First-principles data

[r2SCAN+rVV10] In [Im-3m]: density of states within about 0.2 eV of the Fermi level = 0.450 states/eV per atom, mean Fermi velocity = 15.82 10⁵ m/s
[GGA-PBEsol] Al2NiPt(100) slab [P21, monoclinic], thickness t = 9.5 Å: density of states within about 0.2 eV of the Fermi level = 0.334 states/eV per atom
[GGA-PBE] Co3Fe(110) slab [P4/mmm, tetragonal], thickness t = 3.5 Å: density of states within about 0.2 eV of the Fermi level = 1.296 states/eV per atom, spin polarisation near the Fermi level = -78.41 %, largest spin moment on one atom = 2.997 μB
[GGA-PBEsol] Al2NiRu [P4/mmm, tetragonal]: density of states within about 0.2 eV of the Fermi level = 0.347 states/eV per atom, mean Fermi velocity = 5.329 10⁵ m/s
[GGA-PBEsol] ordered Ga0.5Al0.5Sb(010) slab [Cm, monoclinic], thickness t = 11.0 Å: density of states within about 0.2 eV of the Fermi level = 0.288 states/eV per atom
[GGA-PBEsol] NbWMoS6 [Cm], sheet, 1 layer: density of states within about 0.2 eV of the Fermi level = 0.369 states/eV per atom
[GGA-PBE] MnP-type PtSi(001) slab, thickness t = 8.9 Å: density of states within about 0.2 eV of the Fermi level = 0.423 states/eV per atom
[GGA-PBEsol] Au [Fm-3m], (111) surface, 14.1 Å film: density of states within about 0.2 eV of the Fermi level = 0.294 states/eV per atom